First-principles data

formula & case & functional & remark & QTAIM charge of Cl in the presence of the core hole, including the hole's charge [e] \\
\hline
α-cristobalite SiO2(101) with 4.9 Cl per nm² & surface Cl atom (bonded to O of the adsorbate; 0.6 Å above the adsorbate-free surface's top heavy atom) beside reacted O3 (turned into ClO3 (with Cl from the slab, on Si)), coverage 0.61 per nm² & r²SCAN on r²SCAN+rVV10 geometries & other products may be lower; less sure, as electrons probably drifted into a level that the hole pulls down & 0.44 \\